Q: What does r2SCAN+rVV10 give for Y₄Cu₂AuSb₈ in I4̄2m?
A: The K0 is 76 GPa.

Q: What does r2SCAN+U give for Ca₁₂Fe₈HfZr₇Si₄O₄₈ in P1̄?
A: The K0 is 128 GPa.